Computed values

Within PBEsol, MnAlSi in P4/nmm is found to have an elastic constant C13 of 93.02 GPa, an elastic constant C33 of 304.1 GPa, an elastic constant C44 of 62.60 GPa, a largest atomic spin magnetic moment of 1.601 μ_B, an E_MCA (positive: easy axis, negative: easy plane) of 0.089 meV per atom and a uniaxial magnetocrystalline anisotropy constant K_u (positive for easy axis) of 1.044 MJ/m³.
Within PBEsol+D3, Mg₂SnSiN₄ in I4̄ is found to have an elastic constant C13 of 129.2 GPa, an elastic constant C33 of 160.8 GPa, an elastic constant C44 of 119.6 GPa, a ν_H of 0.295, a polycrystalline P-wave velocity of 7.481 km/s and a transverse sound velocity v_t of the polycrystalline aggregate of 4.030 km/s.
Within PBEsol, KLaS₂ (potassium lanthanum sulfide) in R3̄m is found to have an elastic constant C13 of 23.24 GPa, an elastic constant C33 of 55.94 GPa, an elastic constant C44 of 22.05 GPa, a ν_H of 0.253, a polycrystalline P-wave velocity of 4.493 km/s and a transverse sound velocity v_t of the polycrystalline aggregate of 2.583 km/s.
Ir₂CoAl₃ in P4/mmm was studied in PBEsol, where its elastic constant C13 equals 152.4 GPa, its elastic constant C33 equals 386.1 GPa, its elastic constant C44 equals 141.4 GPa, its largest atomic spin magnetic moment equals 0.316 μ_B, its ν_H equals 0.260 and its polycrystalline P-wave velocity equals 5.939 km/s.
ZrCrIr6 in P4/mmm was studied in LDA, where its elastic constant C13 equals 250.2 GPa, its elastic constant C33 equals 537.8 GPa, its elastic constant C44 equals 260.5 GPa, its largest atomic spin magnetic moment equals 0.522 μ_B, its E_MCA (positive: easy axis, negative: easy plane) equals -0.057 meV per atom and its uniaxial magnetocrystalline anisotropy constant K_u (positive for easy axis) equals -0.646 MJ/m³.
HfRuGe in P6̄m2 (cell parameters taken from NbRuGe) was studied in PBEsol, where its elastic constant C13 equals 159.5 GPa, its elastic constant C33 equals 349.8 GPa, its elastic constant C44 equals 43.26 GPa, its ν_H equals 0.376, its polycrystalline P-wave velocity equals 5.144 km/s and its transverse sound velocity v_t of the polycrystalline aggregate equals 2.293 km/s.
Within PBEsol, ordered Cs₀.₅Rb₁.₅S in P4̄m2 is found to have an elastic constant C13 of 10.51 GPa, an elastic constant C33 of 30.22 GPa, an elastic constant C44 of 5.84 GPa, a ν_H of 0.314, a polycrystalline P-wave velocity of 2.891 km/s and a transverse sound velocity v_t of the polycrystalline aggregate of 1.506 km/s.
CuAlSiO₄ in I4̄ was studied in PBEsol, where its elastic constant C13 equals 89.50 GPa, its elastic constant C33 equals 153.7 GPa, its elastic constant C44 equals 50.76 GPa, its ν_H equals 0.328, its polycrystalline P-wave velocity equals 6.298 km/s and its transverse sound velocity v_t of the polycrystalline aggregate equals 3.188 km/s.
Within PBEsol, FeNiAl₂ in P4/mmm is found to have an elastic constant C13 of 124.2 GPa, an elastic constant C33 of 303.9 GPa, an elastic constant C44 of 134.9 GPa, a ν_H of 0.251, a polycrystalline P-wave velocity of 7.391 km/s and a transverse sound velocity v_t of the polycrystalline aggregate of 4.264 km/s.
Within r2SCAN, SrLa₂Te₂F₄ in I4/mmm is found to have an elastic constant C13 of 51.10 GPa, an elastic constant C33 of 89.05 GPa, an elastic constant C44 of 42.20 GPa, a ν_H of 0.269, a polycrystalline P-wave velocity of 4.497 km/s and a transverse sound velocity v_t of the polycrystalline aggregate of 2.529 km/s.
U₂Rh₂Ga in P4/mbm was studied in PBEsol, where its elastic constant C13 equals 142.2 GPa, its elastic constant C33 equals 184.7 GPa, its elastic constant C44 equals 41.94 GPa, its largest atomic spin magnetic moment equals 1.015 μ_B, its ν_H equals 0.394 and its polycrystalline P-wave velocity equals 3.816 km/s.
WRh₂Al in P4/mmm was studied in PBEsol, where its elastic constant C13 equals 187.8 GPa, its elastic constant C33 equals 370.5 GPa, its elastic constant C44 equals 175.5 GPa, its ν_H equals 0.263, its polycrystalline P-wave velocity equals 6.029 km/s and its transverse sound velocity v_t of the polycrystalline aggregate equals 3.418 km/s.
Within r2SCAN, SrScS₂ in R3̄m (cell parameters taken from CaScS₂) is found to have an elastic constant C13 of 84.78 GPa, an elastic constant C33 of 171.7 GPa, an elastic constant C44 of 91.84 GPa, a ν_H of 0.263, a polycrystalline P-wave velocity of 6.810 km/s and a transverse sound velocity v_t of the polycrystalline aggregate of 3.863 km/s.
Within PBEsol, SiAl₂C in R3̄m is found to have an elastic constant C13 of 44.84 GPa, an elastic constant C33 of 348.2 GPa, an elastic constant C44 of 8.48 GPa and a ν_H of 0.337.
Within rev-vdW-DF2, NiS₂ (nickel disulfide) in P3̄m1 is found to have an elastic constant C13 of 34.59 GPa, an elastic constant C33 of 63.20 GPa, an elastic constant C44 of 22.83 GPa and a ν_H of 0.271.
KGaS₂ (potassium thiogallate) in I4̄2d was studied in PBEsol, where its elastic constant C13 equals 23.43 GPa, its elastic constant C33 equals 27.80 GPa, its elastic constant C44 equals 17.16 GPa, its ν_H equals 0.348, its polycrystalline P-wave velocity equals 4.020 km/s and its transverse sound velocity v_t of the polycrystalline aggregate equals 1.938 km/s.